{"formula": "rosiaite-type CaSb₂O₆", "case": "conduction electrons", "xc": "HSE06 with spin–orbit coupling", "thermopower S with 1e+18 carriers/cm³ at room temperature [uV/K]": -379, "thermopower S with 1e+19 carriers/cm³ at room temperature [uV/K]": -191, "thermopower S with 1e+20 carriers/cm³ at room temperature [uV/K]": -58}